## Ti2TaNbRu4 (space group R-3m), neutral Ru-on-Ta antisite, 32-atom cell
GGA-PBEsol results
density of states within about 0.4 eV of the Fermi energy: 0.797 states/eV per atom

## AgCd (space group Pm-3m, #221), neutral antisite Ag on the Cd sublattice (Ag_Cd), 32-atom cell
LDA (VWN) results
density of states within about 0.4 eV of the Fermi energy: 0.251 states/eV per atom

## In4Te3 (space group R-3m), neutral N interstitial, 28-atom cell
GGA-PBE results
density of states within about 0.4 eV of the Fermi energy: 0.390 states/eV per atom

## Ta2W (space group P4/mmm, #123)
r²SCAN results
density of states within about 0.4 eV of the Fermi energy: 0.872 states/eV per atom

## S2Se2SnW (space group P3m1, #156)
r²SCAN+rVV10 results
density of states within about 0.4 eV of the Fermi energy: 0.206 states/eV per atom

## HfNi2Si2 (space group I4/mmm), under -1.6% of biaxial strain in the (001) plane
rSCAN results
density of states within about 0.4 eV of the Fermi energy: 0.525 states/eV per atom

## N3NbTaV (space group P3m1, #156), Na replacing Ta (Na_Ta), 1 in 4
revTPSS results
density of states within about 0.4 eV of the Fermi energy: 0.346 states/eV per atom

## ordered Zr0.5Ti0.5SeTe, I replacing Se (I_Se) (next to 2 Ti and 1 Zr) in a sheet, 25% I
rSCAN results
density of states within about 0.4 eV of the Fermi energy: 0.418 states/eV per atom

## AgSiY (space group P-62m, #189)
DFT-LDA results
remark: doubtful: the average over energy may be far from the value at the Fermi level itself, and can even change the other way
density of states within about 0.4 eV of the Fermi energy: 0.207 states/eV per atom

## As2Ga5N3 (space group Cm, #8)
GGA-PBE results
density of states within about 0.4 eV of the Fermi energy: 0.104 states/eV per atom

## MoRu3 (space group P63/mmc), V substituting for Mo, 25% V
PW91 results
density of states within about 0.4 eV of the Fermi energy: 1.035 states/eV per atom

## hexagonal B2Ti, neutral C interstitial (C_i), 24-atom cell
GGA-PBE results
density of states within about 0.4 eV of the Fermi energy: 0.190 states/eV per atom

## ZrTi5O6 (space group P-6)
WC results
density of states within about 0.4 eV of the Fermi energy: 0.200 states/eV per atom

## hcp Hf (space group P63/mmc, #194)
GGA-PBEsol results
density of states within about 0.4 eV of the Fermi energy: 0.889 states/eV per atom

## NbS3SeW (space group P1, #1), Br replacing Se (Br_Se) (next to 2 Nb and 1 W), 1 in 4
rev-vdW-DF2 results
density of states within about 0.4 eV of the Fermi energy: 0.401 states/eV per atom

## Mg5S4Te (space group R-3m), neutral Cu interstitial, 30-atom cell
GGA-PBE results
density of states within about 0.4 eV of the Fermi energy: 0.089 states/eV per atom

## Ge3Sb2Se6 (space group R3m, #160), Si replacing Sb (Si_Sb) (site 2 of 2), 25% Si
DFT-LDA results
density of states within about 0.4 eV of the Fermi energy: 0.271 states/eV per atom

## Cl3Zr (space group P63/mcm, #193), neutral interstitial Zr (Zr_i), 24-atom cell
DFT-LDA results
density of states within about 0.4 eV of the Fermi energy: 0.502 states/eV per atom

## ZrTiSi2 (space group Pmc21), neutral Ti-on-Zr antisite, 32-atom cell
GGA-PBEsol results
density of states within about 0.4 eV of the Fermi energy: 0.385 states/eV per atom

## MoTa (space group R-3m, #166)
GGA-PBEsol results
density of states within about 0.4 eV of the Fermi energy: 0.745 states/eV per atom

## ordered Ta0.25Nb0.75As0.25P0.75 (space group Cm, #8), Ge replacing P (Ge_P) (site 3 of 3), 1 in 9
GGA-PBE results
density of states within about 0.4 eV of the Fermi energy: 0.309 states/eV per atom

## Al8Co3Ir5 (space group Amm2, #38), Pd replacing Ir (Pd_Ir) (site 2 of 5), 20% Pd
GGA-PBE results
density of states within about 0.4 eV of the Fermi energy: 0.365 states/eV per atom

## CN2Nb3 (space group Amm2, #38), neutral antisite N on the C sublattice (N_C), 30-atom cell
GGA-PBE results
density of states within about 0.4 eV of the Fermi energy: 0.374 states/eV per atom

## SrInAl2As (space group P3m1), Pb substituting for As, 1 in 6
GGA-PBEsol results
density of states within about 0.4 eV of the Fermi energy: 0.347 states/eV per atom

## As2LaNi2 (space group Cmme, #67), Co replacing Ni (Co_Ni) (4-fold site), 1 in 12
GGA-PBEsol results
density of states within about 0.4 eV of the Fermi energy: 0.506 states/eV per atom
DOS spin polarization near EF: -6.50 %
total magnetic moment per cell: 0.980 μB
largest single-site spin moment (m_max): 0.799 μB

## hexagonal CW (space group P-6m2, #187)
GGA-PBEsol results
density of states within about 0.4 eV of the Fermi energy: 0.154 states/eV per atom

## ordered TiSi0.75Ge0.25 (space group P2/m, #10), neutral antisite Ti on the Si sublattice (Ti_Si) (site 2 of 3), 32-atom cell
r²SCAN results
density of states within about 0.4 eV of the Fermi energy: 0.617 states/eV per atom

## CoFeNi (space group I4mm, #107), Al replacing Co (Al_Co), 1 in 9
GGA-PBEsol results
density of states within about 0.4 eV of the Fermi energy: 1.054 states/eV per atom
DOS spin polarization near EF: -44.35 %
total magnetic moment per cell: 39.46 μB
largest single-site spin moment (m_max): 2.440 μB

## CGeSiSn (space group P3m1, #156), Sb replacing Sn (Sb_Sn), 1 in 9
GGA-PBEsol results
density of states within about 0.4 eV of the Fermi energy: 0.142 states/eV per atom

## Ag3In4 (space group Amm2, #38), Cd replacing In (Cd_In) (11-fold site), 6.25% Cd
DFT-LDA results
density of states within about 0.4 eV of the Fermi energy: 0.321 states/eV per atom

## Ba5Si3 (space group P4/ncc, #130), neutral vacant Si site (Va_Si) (next to 9 Ba), 32-atom cell
r²SCAN results
density of states within about 0.4 eV of the Fermi energy: 0.563 states/eV per atom

## LiMnPd2 (space group Fm-3m, #225)
GGA-PBE results
density of states within about 0.4 eV of the Fermi energy: 0.321 states/eV per atom
DOS spin polarization near EF: -11.75 %
largest single-site spin moment (m_max): 3.835 μB